DFT results

hexagonal F₃LiMn (P6₃22) by r2SCAN (remark: not the ground state; doubtful: it includes the strain energy of another functional's geometry) => E − E(Pccn) -2.88 meV atom⁻¹